Computed values

## InSiP3 (space group Pnma)
DFT-r2SCAN results
occupation n_5s per In atom: 1.0
barycentre of the filled part of the In 5s band referenced to the valence band edge Ev: -6.70 eV
occupation n_5p per In atom: 1.7
occupation n_3p per Si atom: 2.4
occupation n_3p per P atom: 3.6
barycentre of the filled part of the P 3p band referenced to the valence band edge Ev: -4.09 eV

## Sc4Pd2Zn5 (space group P2/m)
DFT-r2SCAN results
occupation n_3d per Sc atom: 2.0
barycentre of the filled part of the Sc 3d band referenced to the Fermi energy: -1.85 eV
occupation n_4d per Pd atom: 9.3
barycentre of the filled part of the Pd 4d band referenced to the Fermi energy: -3.79 eV
occupation n_3d per Zn atom: 10
barycentre of the filled part of the Zn 3d band referenced to the Fermi energy: -7.29 eV

## Cl₆MgTiTl (space group No. 9)
r2SCAN+U+rVV10 results
occupation n_6s per Tl atom: 2.0
barycentre of the filled part of the Tl 6s band referenced to the valence band edge Ev: -3.70 eV
occupation n_6p per Tl atom: 0.7
occupation n_3d per Ti atom: 2.4
barycentre of the filled part of the Ti 3d band referenced to the valence band edge Ev: -2.50 eV
occupation n_3p per Cl atom: 5.6

## B₂Ru₅V₂Zr (space group No. 127)
DFT-r2SCAN results
occupation n_4d per Zr atom: 3.1
barycentre of the filled part of the Zr 4d band referenced to the Fermi energy: -2.87 eV
occupation n_3d per V atom: 3.7
barycentre of the filled part of the V 3d band referenced to the Fermi energy: -1.81 eV
occupation n_4d per Ru atom: 7.3
barycentre of the filled part of the Ru 4d band referenced to the Fermi energy: -2.88 eV